Q: What does harmonic transition-state theory on RPBE//rev-vdW-DF2 give for the reaction Rh(EtCp)(chd)* → Rh(chd)* + (EtCp)* on Rh(111) precovered with 5.7 NH per nm² (1.57 nm² cell, chd: 1,3-cyclohexadiene) (remark: DFT didn't follow the whole path; may be too fast, as any rise to the separated fragments isn't counted)?
A: The log10 γ (reaction probability per gas-phase collision with the surface, no blocking by the layer, 300 °C) is -32.4.

Q: What does harmonic transition-state theory on optB88-vdW//rev-vdW-DF2 give for the surface reaction CH<sub>3</sub>OH_ads → CH<sub>3</sub>O_ads + H_ads on Mo(321) with 9.0 × 10¹⁴ cm⁻² of preadsorbed CO (in-plane cell area 1.11 nm²) (remark: the same calculation in rev-vdW-DF2 missed its lab check on clean surfaces' barriers; the layer has a lower arrangement that the search missed; the layer rearranges into a higher form than its reference, and a lower one may exist; the search may have missed a lower arrangement of the layer; any barrier to entering the layer is left out)?
A: The log10 γ (reaction probability per gas-phase collision with the surface, no blocking by the layer, 300 °C) is -0.1.

Task: estimate the harmonic transition-state theory on r2SCAN+rVV10//rev-vdW-DF2 result for the reaction Co(CO)4* → Co(CO)3* + CO* on Co/Si-terminated CoSi(100) precovered with 2.6 N(CH3)2 per nm² (1.17 nm² cell) (remark: the same calculation in rev-vdW-DF2 missed its lab check on clean surfaces' barriers; the barrier may be too high, as the path starts above the reactants' lowest state; the saddle is mainly another motion than the bond's breaking; the slab's lower magnetic state isn't used; may be too fast, as any rise to the separated fragments isn't counted).
Answer: log10 γ (reaction probability per gas-phase collision with the surface, no blocking by the layer, 300 °C) 0.0